Simulation summary

Crystal, Symmetry, System, Theory, B0 [GPa], measured
BiTlSeTe, P-6m2, -, PBEsol, 38, -
W2NbS5Te, P3m1, -, rVV10, 56, -
BaYNaTe3, Cmcm, -, PET-OMAD-S (machine-learned potential), 32, -
SrNi2O3, Cmmm, -, PET-OMat-S (machine-learned potential), 83, -
Zn2HgSe2Te, Cm, -, PET-OMat-S (machine-learned potential), 46, -
Y2Pt3PdSn2, P3m1, -, HSE06, 132, -
Co (cobalt), R-3m, -, PBEsol, 245, Co (P63/mmc): bulk modulus = 186 GPa (298 K)
Gd3Co2Zn, P4/mmm, on the lattice of Lu3Co2Zn, r2SCAN, 100, -
Mg2ZrTaN4, Imma, "Imma ordered phase, 62% dissimilar pairs", PBEsol, 231, -
MnPt3, P63/mmc, same cell size and shape as MnFe3, PET-OMat-S (machine-learned potential), 1133, -
ZnPd2In, Fm-3m, -, r2SCAN, 146, -
Pd3Cd, Pm-3m, -, BEEF-vdW, 120, -
RuCu3Al4, P4/mmm, -, HSE06, 143, -
MoRh2Ga, I4/mmm, -, MACE-MPA-0 (machine-learned potential), 244, -
PtPd4Cu3, Pmmm, -, EAM (force field), 165, -
Ca4S3, R-3m, -, PBEsol, 46, -
ZrOs2Sn, Fm-3m, -, r2SCAN, 235, -
Cd7ZnS6Se2, P3m1, -, Stillinger-Weber (force field), 62, -
Mn2Rh3Ge, P-3m1, at a pressure of 6 GPa, MACE-MPA-0 (machine-learned potential), 238, -
Fe5Co5PtNi, Imm2, -, MACE-MPA-0 (machine-learned potential), 200, -
KCu4Bi3, P4/mmm, -, PBEsol, 45, -
TiNiPb, Cmcm, -, PET-OMat-S (machine-learned potential), 114, -
Ti6VAl5, P2/m, -, MACE-MPA-0 (machine-learned potential), 125, -
CaPb2S3, P-3m1, -, HSE06, 58, -
KAlTe2, C2/c, -, SevenNet-l3i5+D3(BJ) (machine-learned potential), 19, -
NaTl2TaSe4, I-42m, -, GAM, 17, -
CrTa4ZrB6, P2/m, -, r2SCAN, 238, -
Ta3Ni, Pm-3n, on the lattice of Ta3Pd, PBEsol, 171, -
Zr6SiSb2, P-62m, -, PBEsol, 126, -
BaSiOSe2, P212121, -, HSE06, 20, -
TlHO, P-1, -, rev-vdW-DF2, 19, -
Ag3Ga2InSeS5, P1, -, PET-OMat-S (machine-learned potential), 55, -